First-principles data

When the F-Ga pair (FO–GaMg) in B1 magnesia (charge +1, spin 1/2, about C4v symmetry, nucleus: Mg with 6 O at 2.07 to 2.11 Å, 4.24 Å from the atom with the most spin, mean of 4 alike) is calculated with DD-PBE0 on HSE06 geometries (remark: this charge is never the stable one), the quadrupole coupling eQVzz/h of ²⁵Mg is -0.78 MHz and the net spin on the atom (in its Voronoi cell) is 0.007 electrons.